DFT (r2SCAN) gives a (511)-oriented RhPdAuIn2 surface (space group #65) (remark: on (511), nearest to Rh) an activation barrier Ea for dissociative adsorption of H2(g) calculated with the r2SCAN functional of 0.05 eV.
DFT (r2SCAN) gives CaLa2ZrO6 (space group #73) a G-modulus of 51 GPa and an E of 135 GPa.
DFT (r2SCAN) predicts that PdCr2O6 (space group #10) has a crystal density of 5.80 g cm⁻³, a crystal binding energy relative to isolated atoms of 4.71 eV per atom and a DOS(EF) of 0.207 per eV per atom.
DFT (r2SCAN) gives UB6O12 (space group P-1) an elongation of the equilibrium crystal shape of 1.34 and a Wulff area fraction of the main facet family of 82 %.
DFT (r2SCAN) predicts that the (001) surface of Nb5Ge3 (space group I4/mcm) has a specific surface energy of 1.96 J m-2.
DFT (r2SCAN) predicts that CsSrRu2Rh2Ge2As2 (space group #115) has an average volume per atom of 21.8 A^3/atom.
r2SCANh predicts that Li4Ta7PoO22 (space group #1) has a net magnetization of 0.00 μB/atom.
hybrid DFT (HSE06) gives Cu11Hg6BeAlSn5Te24 (space group #1) a calculated energy gap of 0.43 eV.
DFT (r2SCAN) gives the (01-11) surface of La7Ti8Sb8O45(BO3) (space group #143) a specific surface energy of 0.91 J m-2.
DFT (r2SCAN) gives Lu2Mg7Sn (space group P4/mmm) a G-modulus of 22 GPa and an E of 57 GPa.
hybrid DFT (HSE06) gives CaCo7F16 (space group I422) a calculated energy gap of 5.49 eV.
r2SCAN+rVV10 predicts that Ba2Ac3O2N2H (space group #139) has a net magnetization of 0.00 μB/atom.
DFT (r2SCAN) predicts that Ca8PoS7 (space group #166) has an average volume per atom of 24.4 A^3/atom.
r2SCAN+rVV10 predicts that Ba2Ru3Ge3 (space group P63/mcm) has a site magnetic moment (max.) of 0.65 μ_B, a μ_0M_s of 0.00 T, a magnitude of the spin polarisation of the Fermi-level density of states of 0.00 % and an energy advantage of parallel spin alignment over the best alternative arrangement of -10 meV per magnetic atom.
DFT (r2SCAN) gives Ni4Cu20Be22PbSn (space group #38) a net magnetization of 0.01 μB/atom.
DFT (r2SCAN) gives Li3CuO2 (space group P42/mcm) an incompressibility of 91 GPa.
PBE0 gives MgSc4Al6O16 (space group C2/m) an average volume per atom of 11.2 A^3/atom.
In experiments on IrAsSe (pyrite type, Pa-3), the density is 10.97 g/cm³ (298 K, X-ray density). r2SCAN+rVV10 predicts that IrAsSe (space group #148) has a crystal density of 10.90 g cm⁻³, a decomposition energy (negative if stable) of 62 meV per atom and a crystal binding energy relative to isolated atoms of 5.02 eV per atom.
DFT (r2SCAN) gives Tm5GaTe4 (space group C2/m) an average volume per atom of 27.5 A^3/atom.
DFT (r2SCAN) gives Ti6Sn2C (space group #225) a net magnetization of 0.00 μB/atom.
r2SCAN+rVV10 gives Li2Cr2O7 (lithium bichromate) (space group #43) a calculated energy gap of 2.51 eV.
DFT (r2SCAN) gives NaSr11B4N12 (space group #123) a crystal density of 4.09 g cm⁻³, a decomposition energy (negative if stable) of 57 meV per atom, a crystal binding energy relative to isolated atoms of 4.70 eV per atom and a DOS(EF) of 0.09 per eV per atom.
DFT (r2SCAN) predicts that CuScTi2S6 (space group #1) has an incompressibility of 53 GPa.
DFT (r2SCAN) predicts that Fe6CoGe (space group #166) has an average volume per atom of 11.8 A^3/atom.